Computed values

PET-MAD-S 1.6 (machine-learned potential) predicts that the (100) BaSrBi surface (I4/mmm) (7.6 Å film) has a γ_surf of 0.45 J m⁻². PBE+D2 predicts that a two-dimensional structure of zirconium nitride bromide (ZrNBr) (Pmmn) (1 layer) has an IP of 6.41 eV.